First-principles data

Sr3LaCo2O8 in Amm2 was studied in r²SCAN+U, where its mass density equals 5.92 g cm⁻³ and its energy relative to the most stable decomposition products equals -9 meV atom⁻¹.
Within r2SCAN, orthorhombic Hf₃Se in Cmcm, no. 63 is found to have a mass density of 12.82 g cm⁻³, an energy relative to the most stable decomposition products of 60 meV atom⁻¹, a cohesive energy (E_coh) of 6.10 eV per atom and a DOS(EF) of 0.55 per eV per atom.
Within r2SCAN, HfZr2Al4C6 in R-3m is found to have a bulk modulus K of 201 GPa.
orthorhombic AgEuMg₂ in Cmcm, no. 63 was studied in r2SCAN, where its total magnetic moment per atom equals 0.0 μ_B/atom.